DFT results

L12 NbZn3, Cd substitutional on Zn (Cd_{Zn}), 1 out of 24; DFT (PBE) (remark: doubtful: it includes the strain energy of another functional's geometry); substitution energy E_sub: 0.64 eV
tetragonal GeSi5N8 (No. 82), O substitutional on N (O_{N}) (next to 1 Ge and 2 Si), 1 out of 16; DFT (PBE); substitution energy E_sub: -0.32 eV
orthorhombic InAlPAs (No. 25), Hg substitutional on Al (Hg_{Al}), 1 out of 8; r2SCAN+D4 (remark: doubtful: it includes the strain energy of another functional's geometry); substitution energy E_sub: 2.29 eV
hexagonal barium disilicide (No. 191), Sr substitutional on Ba (Sr_{Ba}), 1 out of 12; DFT (PBEsol); substitution energy E_sub: 0.14 eV
B3N2P (P3m1), S substituting for N (site 2 of 2), 1 in 8; DFT (PBEsol); substitution energy E_sub: 3.39 eV
WMo3N4 (Cm), Sn substituting for W (site 1 of 2), 1 in 4; optB88-vdW (remark: doubtful: it includes the strain energy of another functional's geometry); substitution energy E_sub: 4.68 eV
CaIrO3 (Cmcm), F substituting for O (5-fold site), 1 in 18; DFT (PBEsol) (remark: doubtful); substitution energy E_sub: -0.40 eV
Al4P3As (R3m), S substituting for As, 1 in 4; DFT-LDA (remark: doubtful: it includes the strain energy of another functional's geometry); substitution energy E_sub: -0.37 eV